Computed values

HSE12+SOC run on Y2PbTe4 (yttrium lead telluride) [No. 12], (001) surface, 6.8 Å film (remark: doubtful: it includes the strain energy of another functional's geometry) finished: specific surface energy = 0.60 J/m²